First-principles data

Fe2Pd7 (space group Fmmm, no. 69), point defect V_Fe⁰, Fe-rich limit
functional: r2SCAN
unrelaxed formation energy: 1.66 eV
change of net moment: -3.9 μB